With DFT-r2SCAN, we obtain for ScPd2Si (Cmcm) a partial DOS of Sc 3d states at EF per eV and Sc atom of 0.56, a partial DOS of Pd 4d states at EF per eV and Pd atom of 0.18 and a partial DOS of Si 3p states at EF per eV and Si atom of 0.40.
With DFT-r2SCAN, we obtain for tetragonal Mn₃Rh₄Ta (P4/mmm) a magnitude of the spin contribution to the manganese magnetic moment in the presence of SOC of 3.99 μ_B, a magnitude of the spin contribution to the rhodium magnetic moment in the presence of SOC of 0.58 μ_B and a total spin moment (SOC included) of 14.15 μB per formula unit.
With DFT-r2SCAN, we obtain for orthorhombic Na₂O₅OsSr (Immm) a nearest-neighbour bond length d(Os–O) of 1.90 Å, a nearest-neighbour bond length d(Na–O) of 2.30 Å and a nearest-neighbour bond length d(Sr–O) of 2.73 Å.
Calculations on monoclinic AuPdSb₄ (P2₁/c) with DFT-r2SCAN yield a bulk modulus B0 of 87 GPa.
With DFT-r2SCAN, we obtain for BaCuGe2 (Cmcm) an elastic stiffness constant C44 of 54.3 GPa, an elastic stiffness constant C55 of 37.5 GPa and an elastic stiffness constant C66 of 41.3 GPa.
Calculations on monoclinic C₄H₁₄Br₂N₂O (C2/c) with r2SCAN+rVV10 yield a ΔEf of -0.41 eV atom⁻¹.
With r2SCAN+rVV10, we obtain for monoclinic Sb₅Sc₆Te (C2/m) an Im ε_inter at ħω = 3 eV of 13 and an Im ε_inter at ħω = 5 eV of 7.0.
With r2SCAN+rVV10 shifted to the HSE06 gap, we obtain for Na2SnGeP2 (P3m1) an ordinary refractive index at 589 nm of 3.82 and a refractive index nc at 589 nm of 3.35.
With r2SCAN+rVV10, we obtain for triclinic C₁₁H₈FeN₄O₇ (P1̄) a 3d orbital population per Fe atom (occupied states) of 6.1, a centre of gravity of the occupied Fe 3d states with respect to the top of the valence band of -3.65 eV, a 2p orbital population per C atom (occupied states) of 2.3, a centre of gravity of the occupied C 2p states with respect to the top of the valence band of -6.93 eV, a 2p orbital population per O atom (occupied states) of 4.9 and a centre of gravity of the occupied O 2p states with respect to the top of the valence band of -5.88 eV.
Calculations on orthorhombic Ca₃Pd₄Sr₃ (Amm2) with DFT-r2SCAN yield a G-modulus of 19.3 GPa, a Young modulus of 49.7 GPa, a ν of 0.29, a D_calc of 4.87 g cm⁻³, a bulk modulus of elasticity of 39.2 GPa and a universal elastic anisotropy index of 0.22.
Calculations on TaNi6Cu5 (P2/m) with DFT-r2SCAN yield a V/N of 11.4 Å³/atom.
With DFT-r2SCAN, we obtain for La2Co3 (Cmce) an Im ε_inter at ħω = 3 eV of 17 and an Im ε_inter at ħω = 5 eV of 6.5.
With DFT-r2SCAN, we obtain for tetragonal Ba₂GeIn₄Sn₃ (P4̄m2) a theoretical band-gap energy of 0.00 eV.
With r2SCAN+rVV10, we obtain for Rb3ThPu2S6 (C2/m) an ωp of 0.65 eV, a square root of the mean-square Fermi velocity of 0.83 ×10⁵ m/s, a ρλ of 112 ×10⁻¹⁶ Ω m², a lowest plasma frequency ωp of 0.36 eV, a max. plasma freq. of 0.81 eV and an electrical resistivity times electron mean free path (ρ·λ) for transport along the best axis of 66.2 ×10⁻¹⁶ Ω m².
With r2SCAN+U, we obtain for tetragonal Li₂O₉S₂V (I4cm) an unsigned quadrupole coupling constant (QCC) of V of 7.42 MHz, a highest zero-field quadrupole resonance frequency of the V nuclei of 1.59 MHz, a main component Vzz of the EFG tensor at S of -3.07 ×10²¹ V/m², an electric field gradient asymmetry η at the sulfur nucleus of 0.40, an unsigned quadrupole coupling constant (QCC) of S of 5.15 MHz and a highest zero-field quadrupole resonance frequency of the S nuclei of 2.64 MHz.
Calculations on rhombohedral SnTe₈Ti₄ (R3̄m) with r2SCAN+rVV10 yield an average Bader volume of Ti of 11.4 Å³, an average Bader volume of Sn of 23.3 Å³ and an average Bader volume of Te of 39.2 Å³.
Calculations on hexagonal diamond Sn (P6₃/mmc) with DFT-r2SCAN yield a ΔEf of 0.02 eV atom⁻¹. When Sn (grey, Fd-3m) is measured, the formation enthalpy is -2.09 kJ/mol (298 K, relative to white Sn).
Calculations on orthorhombic KHgI₃·H₂O (Pna2₁) with r2SCAN+rVV10 yield a ΔEf of -0.95 eV atom⁻¹.
With DFT-r2SCAN, we obtain for Sc5Ni4Pt (P4/mmm) a reflectivity at 450 nm of 34 %, a reflectivity at 550 nm of 34 %, a reflectivity at 633 nm of 43 % and a reflectivity at 650 nm of 46 %.
With r2SCAN+U, we obtain for triclinic CaFeO₃ (P1̄) a net spin moment of 0.00 μ_B/atom.
Calculations on orthorhombic BaF₆PdRb (Imma) with DFT-r2SCAN yield an a-axis electron effective mass of 0.88 m0, an electron effective mass along c of 7.8 m0 and an electron effective mass along [010] of 12 m0.
With r2SCAN shifted to the HSE06 gap, we obtain for tetragonal AgCaCu₂F₈ (I4̄) a theoretical offset of the absorption onset above the band gap of 0.23 eV, an E_onset (direct absorption, α = 10/μm) of 2.47 eV, a direct optical absorption coefficient α at λ = 589 nm of 0.00 per μm and a η_max of an ideal 0.5 μm thick solar cell (direct transitions only) of 12.1 %.
Calculations on EuTl2 (P63/mmc) with DFT-r2SCAN yield a magnitude of the spin contribution to the europium magnetic moment in the presence of SOC of 6.90 μ_B.
With DFT-r2SCAN, we obtain for orthorhombic La₃Mg₂Pd₂Si₄ (Immm) a mean Bader charge on lanthanum atoms of 1.57 e, a mean Bader charge on magnesium atoms of 1.50 e, a mean Bader charge on palladium atoms of -1.10 e and a mean Bader charge on silicon atoms of -1.38 e.